First-principles data

Task: estimate the TASK result for SrBePH (P3m1).
Answer: average electron effective mass 0.53 m₀

Task: estimate the r2SCAN meta-GGA result for ordered Cd0.75Zn0.25S0.25Te0.75 (Amm2).
Answer: average electron effective mass 0.10 m₀